Formula  Space group  Case  Theory  Remark  Result
tungsten silicide  I4/mmm  brittle cleavage parallel to the (111) crystallographic plane, C11b, Si termination on both faces, layer spacing 0.37 Å at the cleavage plane  r²SCAN  -  rigid decohesion energy at an opening of 1.4 Å 4.429 J/m^2; rigid decohesion energy at an opening of 1.9 Å 5.119 J/m^2; rigid decohesion energy at an opening of 2.6 Å 5.471 J/m^2; rigid decohesion energy at an opening of 3.6 Å 5.619 J/m^2; ideal work of separation (rigid, fully separated) 5.681 J/m^2
iridium  Fm$\bar{3}$m  decohesion at a (111) layer of silver atoms substituting for iridium, 3.91 Ag atoms/nm² (1 per 4 primitive surface cells), charge-neutral supercell, cleaved between atomic layers 2.22 Å apart  r²SCAN  -  rigid decohesion energy at an opening of 0.25 Å 0.486 J/m^2; rigid decohesion energy at an opening of 0.45 Å 1.195 J/m^2; rigid decohesion energy at an opening of 0.65 Å 1.914 J/m^2; rigid decohesion energy at an opening of 0.9 Å 2.681 J/m^2; rigid decohesion energy at an opening of 1.4 Å 3.680 J/m^2; rigid decohesion energy at an opening of 2.2 Å 4.332 J/m^2
elemental iron  Im$\bar{3}$m  decohesion at a (100) layer of silicon atoms substituting for iron, 3.22 Si atoms/nm² (1 per 4 primitive surface cells), charge-neutral supercell, cleaved between atomic layers 1.39 Å apart  PBEsol  -  ideal work of separation (rigid, fully separated) 5.931 J/m^2
Rh  Fm-3m  cleavage through a sheet of La on Rh sites in the (111) plane, 4.0 La per nm² or 1 per 4 primitive cells of the plane, neutral cell, cut between atomic planes 2.19 Å apart  r²SCAN  r2SCAN probably overstates the clean faces' magnetism  rigid decohesion energy at an opening of 2.2 Å 3.210 J/m^2; ideal work of separation (rigid, fully separated) 3.553 J/m^2
gallia  C2/m  brittle cleavage parallel to the (111) crystallographic plane, β-Ga2O3 structure, b < c < a, β = 104°, cleaved between atomic layers 1.16 Å apart, both surfaces O-terminated  r²SCAN  -  rigid decohesion energy at an opening of 0.15 Å 0.192 J/m^2; rigid decohesion energy at an opening of 0.3 Å 0.614 J/m^2; rigid decohesion energy at an opening of 0.45 Å 1.109 J/m^2; rigid decohesion energy at an opening of 0.6 Å 1.599 J/m^2; rigid decohesion energy at an opening of 0.8 Å 2.180 J/m^2; rigid decohesion energy at an opening of 1.05 Å 2.756 J/m^2
BaTiO3  P4mm  cleavage on the (101) plane, tetragonal perovskite structure, cut between atomic planes 0.05 Å apart, with O outermost on both sides  r²SCAN  in r2SCAN the structure is unstable, or nearly so, even before it's strained  rigid decohesion energy at an opening of 1.4 Å 2.641 J/m^2; rigid decohesion energy at an opening of 1.9 Å 3.245 J/m^2; rigid decohesion energy at an opening of 2.6 Å 3.699 J/m^2; rigid decohesion energy at an opening of 3.6 Å 3.934 J/m^2
palladium monosilicide  Pnma  brittle cleavage parallel to the (100) crystallographic plane, MnP-type, b < a < c, cleaved between atomic layers 0.83 Å apart, both faces Si-terminated  r²SCAN  -  rigid decohesion energy at an opening of 1.4 Å 2.734 J/m^2; rigid decohesion energy at an opening of 1.9 Å 3.175 J/m^2; rigid decohesion energy at an opening of 2.6 Å 3.461 J/m^2; rigid decohesion energy at an opening of 3.6 Å 3.547 J/m^2; ideal work of separation (rigid, fully separated) 3.584 J/m^2
TiN  Fm-3m  cleavage through a sheet of Si on N sites in the (100) plane, 2.79 Si per nm² or 1 per 4 primitive cells of the plane, neutral cell, cut between atomic planes 2.12 Å apart, with Ti and N outermost on both sides  r²SCAN  -  rigid decohesion energy at an opening of 0.25 Å 0.391 J/m^2; rigid decohesion energy at an opening of 0.38 Å 0.726 J/m^2; rigid decohesion energy at an opening of 0.45 Å 0.910 J/m^2; rigid decohesion energy at an opening of 0.65 Å 1.397 J/m^2; rigid decohesion energy at an opening of 0.9 Å 1.867 J/m^2; rigid decohesion energy at an opening of 1.4 Å 2.404 J/m^2
magnesium aluminium oxide  Fd$\bar{3}$m  brittle cleavage parallel to the (111) crystallographic plane, spinel, separation between atomic planes spaced 0.58 Å, one face terminated by Mg, the other by Al  r²SCAN  -  rigid decohesion energy at an opening of 0.15 Å 0.219 J/m^2; rigid decohesion energy at an opening of 0.3 Å 0.738 J/m^2; rigid decohesion energy at an opening of 0.45 Å 1.408 J/m^2; rigid decohesion energy at an opening of 0.6 Å 2.137 J/m^2; rigid decohesion energy at an opening of 0.8 Å 3.111 J/m^2; rigid decohesion energy at an opening of 1.05 Å 4.232 J/m^2
cobalt disilicide  Fm$\bar{3}$m  decohesion at a (111) layer of silicon atoms substituting for cobalt, CaF2-prototype structure, sheet of 2.05 Si/nm² or 1 per 4 planar primitive cells, uncharged cell, separation between adjacent atomic planes 1.53 Å apart, Si as the topmost atom on each side  r²SCAN  -  ideal work of separation (rigid, fully separated) 3.262 J/m^2
cadmium(II) selenide  P6$_3$mc  brittle cleavage parallel to the (10$\bar{1}$0) crystallographic plane, wurtzite, cleaved across the 2.50 Å interlayer spacing, mixed Cd/Se termination on both faces  r²SCAN  -  rigid decohesion energy at an opening of 0.15 Å 0.041 J/m^2; rigid decohesion energy at an opening of 0.3 Å 0.135 J/m^2; rigid decohesion energy at an opening of 0.45 Å 0.253 J/m^2; rigid decohesion energy at an opening of 0.51 Å 0.302 J/m^2; rigid decohesion energy at an opening of 0.6 Å 0.376 J/m^2; rigid decohesion energy at an opening of 0.8 Å 0.532 J/m^2
molybdenum monophosphide  P$\bar{6}$m2  brittle cleavage parallel to the (11$\bar{2}$0) crystallographic plane, WC structure, interlayer spacing of 1.62 Å at the cut, mixed Mo/P termination on both faces  r²SCAN  r2SCAN probably overstates the clean faces' magnetism  rigid decohesion energy at an opening of 1.4 Å 4.330 J/m^2; rigid decohesion energy at an opening of 1.9 Å 4.978 J/m^2; rigid decohesion energy at an opening of 2.6 Å 5.388 J/m^2; rigid decohesion energy at an opening of 3.6 Å 5.591 J/m^2; ideal work of separation (rigid, fully separated) 5.664 J/m^2
GaP  F-43m  cleavage on the (111) plane, cut between atomic planes 2.36 Å apart, with Ga outermost on one side and P on the other  r²SCAN  -  rigid decohesion energy at an opening of 0.15 Å 0.094 J/m^2; rigid decohesion energy at an opening of 0.3 Å 0.313 J/m^2; rigid decohesion energy at an opening of 0.45 Å 0.591 J/m^2; rigid decohesion energy at an opening of 0.6 Å 0.896 J/m^2; rigid decohesion energy at an opening of 0.8 Å 1.304 J/m^2; rigid decohesion energy at an opening of 1.05 Å 1.776 J/m^2
aluminium nitride  F$\bar{4}$3m  brittle cleavage parallel to the (111) crystallographic plane, cleaved between atomic layers 1.89 Å apart, one surface Al-terminated and the other N-terminated  r²SCAN  -  rigid decohesion energy at an opening of 0.15 Å 0.274 J/m^2; rigid decohesion energy at an opening of 0.3 Å 0.897 J/m^2; rigid decohesion energy at an opening of 0.45 Å 1.679 J/m^2; rigid decohesion energy at an opening of 0.6 Å 2.512 J/m^2; rigid decohesion energy at an opening of 0.8 Å 3.608 J/m^2; rigid decohesion energy at an opening of 1.05 Å 4.859 J/m^2
elemental antimony  R$\bar{3}$m  brittle cleavage parallel to the (01$\bar{1}$2) crystallographic plane, A7-type, interlayer spacing of 2.92 Å at the cleavage plane  r²SCAN  -  rigid decohesion energy at an opening of 0.15 Å 0.036 J/m^2; rigid decohesion energy at an opening of 0.3 Å 0.120 J/m^2; rigid decohesion energy at an opening of 0.45 Å 0.222 J/m^2; rigid decohesion energy at an opening of 0.49 Å 0.250 J/m^2; rigid decohesion energy at an opening of 0.6 Å 0.328 J/m^2; rigid decohesion energy at an opening of 0.8 Å 0.460 J/m^2